First-principles data

Crystal	Symmetry	Case	Theory	Remark	Magnetization M [μ_B/atom]
LuFe4Zn8	Fmm2	-	DFT-PBE	-	0.00
VCu3	P63/mmc	-	OFR2	not the ground state	0.53
tetragonal CoIr₂Pt	P4mm, No. 99	moments alternating up-down-up-down	DFT (r2SCAN)	-	0.00
orthorhombic Ni₃Pd₂Pt₂	Cmmm, No. 65	keeping the Co₂Pt₂Ni₃ lattice	DFT-PBEsol	-	0.40
tetragonal Sn₄V	I4̄2m, No. 121	-1% axial strain in the [100] direction	DFT (r2SCAN)	-	0.00
orthorhombic Fe₂Ge₃Mn	Cmmm, No. 65	-	r2SCAN+rVV10	-	1.05
Mn2Pt	P-3m1	at 20 GPa	BEEF-vdW	-	1.96
tetragonal Ga₄MnRh₂	P4/mmm, No. 123	-	DFT-PBEsol	-	0.00